DFT results

Compound	System	Functional	Remark	Zn 1s binding energy shift without final-state effects, relative to the Zn average in the defect-free film [eV]	Initial-state chemical shift of the Zn 1s XPS binding energy from the same atom's defect-free value [eV]
InGaZnO4 with an amorphous structure	Zn atom (with a share of the trapped electrons; neighbours O at 2.02, 2.05 and 2.08 Å; nearest metal Ga at 2.50 Å; 1.48 Å from the defect) at an O vacancy (charge 0; the missing O was bonded to 1 Ga and 2 Zn; nearest metals Ga at 1.5 Å, Zn at 1.5 Å, Zn at 2.2 Å, Ga at 3.2 Å and Ga at 3.6 Å)	r2SCAN	not checked against measurements; a learned potential made the glass; with the core hole its sign may differ	0.63	0.92
amorphous mixed oxide of indium, gallium and zinc in the atomic proportions 1:3:6	Zn atom (bonded to 4 O; 3.68 Å from the defect) at an O vacancy (charge +2; the missing O was bonded to 1 Ga and 3 Zn; nearest metals Zn at 2.1 Å, Ga at 2.3 Å, Zn at 2.5 Å, Zn at 2.6 Å and Zn at 3.1 Å)	r2SCAN	not checked against measurements; a learned potential made the glass; includes a lasting rearrangement of the glass; without the cell's charged background, about 0.2 eV higher per unit of positive charge; with the core hole its sign may differ	-0.16	0.29
amorphous In-Zn oxide (In:Zn = 1:3)	Zn atom (bonded to 4 O; 2.64 Å from the defect) at an O vacancy (charge +2; the missing O was bonded to 2 In and 2 Zn; nearest metals Zn at 1.8 Å, Zn at 2.4 Å, In at 2.6 Å, Zn at 2.6 Å and In at 2.7 Å)	r2SCAN	not checked against measurements; a learned potential made the glass; without the cell's charged background, about 0.2 eV higher per unit of positive charge; with the core hole its sign may differ	0.37	0.32
amorphous In-Ga-Zn oxide (In:Ga:Zn = 4:2:3)	Zn atom (bonded to 4 O; 2.33 Å from the defect) at an O vacancy holding one H (charge -1; as H on metal; the missing O was bonded to 1 In, 1 Ga and 2 Zn; nearest metals In at 1.4 Å, In at 2.1 Å, In at 2.1 Å, Zn at 3.0 Å and Ga at 3.4 Å)	r2SCAN	not checked against measurements; a learned potential made the glass; metals trap two of the electrons, and in HSE06 such forms are almost never as stable as charge +1; without the cell's charged background, about 0.2 eV higher per unit of positive charge; with the core hole its sign may differ	0.03	0.13